{"compound": "orthorhombic GeHf3O8", "space_group": "Cmmm", "system": "pressurized to 9 GPa", "method": "DFT (PBEsol)", "average electron effective mass [mₑ]": 0.72}
{"compound": "tetragonal PW", "space_group": "I41md", "system": "at the lattice parameters of TaP", "method": "PET-MAD-S 1.6 (machine-learned potential)", "modulus of rigidity (Hill average) [GPa]": 84.72, "Young's modulus (Voigt–Reuss–Hill average) [GPa]": 217.1, "C11 [GPa]": 296.1, "C12 [GPa]": 117.7, "C13 [GPa]": 103.6, "C33 [GPa]": 252.8}
{"compound": "fluorite TiO2", "space_group": "Fm-3m", "method": "GFN1-xTB (tight binding)", "E − E(C2/m) [meV atom⁻¹]": 375.1}
{"compound": "orthorhombic AgCo3", "space_group": "Pmmm", "method": "DFT (PBEsol)", "maximum distance from Ag to its first-shell neighbors [Å]": 2.683}
{"compound": "tetragonal Ni3Ru3ScZr", "space_group": "P-4m2", "system": "pressurized to 5 GPa", "method": "PET-MAD-S 1.6 (machine-learned potential)", "mean atomic volume [Å^3/atom]": 14}
{"compound": "In2Ga3P3As2", "space_group": "Cm", "system": "-2.25% biaxial strain in the (100) plane", "method": "HSE06@PBE", "computed smallest direct gap [eV]": 1.282}
{"compound": "trigonal MgO4Zn3", "space_group": "P3m1", "system": "[0001] axis strained uniaxially by -2%", "method": "DFT (PBE)", "remark": "without LO-TO splitting", "highest-frequency Γ mode without LO–TO splitting [1/cm]": 571}
{"compound": "NaNF6", "space_group": "Fm-3m", "method": "DFT (PBE)", "mean atomic volume [Å^3/atom]": 15}
{"compound": "CoFe", "space_group": "Pm-3m", "method": "DFT (PBEsol)", "remark": "doubtful", "avg. Fermi velocity v_F [10⁵ m/s]": 3.351}
{"compound": "orthorhombic KO6Pb2Sc", "space_group": "Amm2", "method": "MACE-MPA-0 (machine-learned potential)", "ΔH_f [eV atom⁻¹]": -1.6}
{"compound": "zinc blende AsGa", "space_group": "F-43m", "experimental value": "bulk modulus 75.4 GPa (single crystal, 298 K, from single-crystal elastic constants)", "method": "DFT (PBEsol)", "bulk modulus [GPa]": 70}
{"compound": "rhombohedral Al2BiO6Sc", "space_group": "R3", "method": "r2SCAN+rVV10", "mean atomic volume [Å^3/atom]": 10}